First-principles data

Q: What does r2SCAN give for a (0001) slab of Mg$_{2}$Ta$_{2}$Mo$_{3}$Si$_{2}$N$_{10}$ [P3m1, trigonal]?
A: The surface energy per unit area is 0.1 J/m^2.

Q: What does r2SCAN+rVV10 give for a (001) slab of Ac$_{3}$AgS$_{2}$ [P4/nmm, tetragonal]?
A: The surface energy per unit area is 0.4 J/m^2.

Task: estimate the r2SCAN result for a (11$\bar{2}$0) slab of LaCo$_{2}$Al$_{3}$ [P6/mmm, hexagonal].
Answer: surface energy per unit area 1.5 J/m^2

Q: What does r2SCAN give for a (100) slab of Pb$_{6}$BiCuTi$_{16}$O$_{40}$ [P1, triclinic]?
A: The surface energy per unit area is 0.6 J/m^2.

Task: estimate the r2SCAN result for a (100) slab of La$_{3}$GaC [Pnma, orthorhombic].
Answer: surface energy per unit area 0.8 J/m^2

Task: estimate the r2SCAN result for the (221) surface of NaSr3Fe8As8 [C2/m].
Answer: surface energy per unit area 0.7 J/m^2

Q: What does r2SCAN give for a (101) slab of CaNd$_{2}$Os$_{3}$Si$_{9}$ [I4mm, tetragonal]?
A: The surface energy per unit area is 1.4 J/m^2.

Q: What does r2SCAN give for a (201) slab of Ni$_{3}$CuZn$_{4}$ [P4/mmm, tetragonal] (no spin)?
A: The surface energy per unit area is 1.5 J/m^2.

Task: estimate the r2SCAN result for the (101) surface of Fe3NiAl4 [P4/mmm].
Answer: surface energy per unit area 2.2 J/m^2

Task: estimate the r2SCAN result for the (2-1-13) surface of Zr2WRe3 [R-3].
Answer: surface energy per unit area 3.0 J/m^2

Q: What does r2SCAN give for a (310) slab of ordered Ga$_{0.25}$Al$_{0.75}$As [P$\bar{4}$3m, cubic]?
A: The surface energy per unit area is 1.1 J/m^2.

Q: What does r2SCAN give for a (1$\bar{1}$0) slab of AgMg$_{8}$Cd$_{7}$Te$_{16}$ [P1, triclinic]?
A: The surface energy per unit area is 0.3 J/m^2.

Q: What does r2SCAN give for a (100) slab of Li$_{4}$CoNi$_{2}$CuSn$_{4}$ [P2$_{1}$/m, monoclinic]?
A: The surface energy per unit area is 0.9 J/m^2.

Q: What does r2SCAN+rVV10 give for a (001) slab of Rb$_{3}$VSe$_{4}$ [Pnma, orthorhombic]?
A: The surface energy per unit area is 0.3 J/m^2.

Q: What does r2SCAN+rVV10 give for a (112) slab of CuInI$_{2}$ [I$\bar{4}$2d, tetragonal]?
A: The surface energy per unit area is 0.2 J/m^2.

Q: What does r2SCAN give for a (01$\bar{1}$1) slab of Hf$_{2}$Zr$_{6}$N [P$\bar{3}$m1, trigonal]?
A: The surface energy per unit area is 1.8 J/m^2.

Q: What does r2SCAN+rVV10 give for a (10$\bar{1}$) slab of LaSb$_{3}$S$_{6}$ [P2$_{1}$/m, monoclinic]?
A: The surface energy per unit area is 0.3 J/m^2.

Q: What does r2SCAN+rVV10 give for the (12-30) surface of Tl3PO4 [P63]?
A: The surface energy per unit area is 0.3 J/m^2.

Task: estimate the r2SCAN result for a (001) slab of RhIr$_{3}$Si$_{2}$ [P$\bar{4}$m2, tetragonal].
Answer: surface energy per unit area 2.2 J/m^2

Task: estimate the r2SCAN result for a (001) slab of CrFe$_{3}$As$_{4}$ [P$\bar{4}$2m, tetragonal].
Answer: surface energy per unit area 0.1 J/m^2

Task: estimate the r2SCAN result for a (20$\bar{2}$1) slab of Ni$_{25}$Si$_{9}$ [P$\bar{3}$, trigonal] (no spin).
Answer: surface energy per unit area 2.3 J/m^2

Q: What does r2SCAN give for a (001) slab of MgZr$_{3}$C$_{2}$N$_{2}$ [P$\bar{4}$m2, tetragonal]?
A: The surface energy per unit area is 1.4 J/m^2.

Task: estimate the r2SCAN+rVV10 result for a (001) slab of Li$_{2}$Ru$_{4}$Ga$_{2}$Al$_{3}$ [I4/mmm, tetragonal].
Answer: surface energy per unit area 0.7 J/m^2

Q: What does r2SCAN+rVV10 give for a (10$\bar{1}$4) slab of NaSbSe$_{2}$ [R$\bar{3}$m, rhombohedral]?
A: The surface energy per unit area is 0.3 J/m^2.